| formula | space group | theory | electron band mass [m0] |
|---|---|---|---|
| silver scandium fluoride AgScF5 | #71 | r2SCAN | 13.00 |
| BaFeSi4O10 | P4/ncc | r2SCAN+U | 0.55 |
| ordered K0.5Na1.5SeO3 | #147 | r2SCAN | 1.30 |
| actinium mercury osmium oxide Ac2HgOsO8 | #12 | r2SCAN | 1.50 |
| cesium zinc lead germanide Cs4Zn2PbGe | #38 | r2SCAN | 0.36 |
| cesium lithium titanium oxide Cs3LiTi7O16 | #1 | r2SCAN | 2.60 |
| strontium silver fluoride Sr2Ag2F7 | #12 | r2SCAN | 49.00 |
| Ge3Cl5F | Cm | r2SCAN+rVV10 | 0.83 |
| Cs3Al2P3 | P21/m | r2SCAN+rVV10 | 0.51 |
| C12H10O4PbS2 | #15 | r2SCAN+rVV10 | 3.80 |
| hafnium tin oxide HfSnO3 | #148 | r2SCAN+rVV10 | 1.10 |
| strontium vanadium fluoride SrVF7 | #11 | r2SCAN | 35.00 |
| RbBiSe2 | R-3m | r2SCAN+rVV10 | 0.22 |
| lithium scandium iridium antimonide LiScIrSb | #216 | r2SCAN | 1.30 |
| monoclinic erbium ultraphosphate | - | r2SCAN | 0.55 |
| sodium magnesium bismuth arsenide Na2Mg2BiAs | #99 | r2SCAN+rVV10 | 0.15 |
| Zn4OS3 | #215 | r2SCAN | 0.21 |
| sodium silver technetium fluoride Na2AgTcF8 | #65 | r2SCAN | 4.10 |
| KBe2ScCl8 | R-3 | r2SCAN+rVV10 | 7.90 |
| AgSbS3 | R-3 | r2SCAN+rVV10 | 0.16 |
| MnPS3 (manganese thiophosphate) | #12 | r2SCAN+rVV10 | 1.20 |
| CsZnPS4 | P21/m | r2SCAN+rVV10 | 1.70 |
| Li3Tl2I5 | C2/m | r2SCAN+rVV10 | 0.58 |
| LiAl5S8 | F-43m | r2SCAN | 0.42 |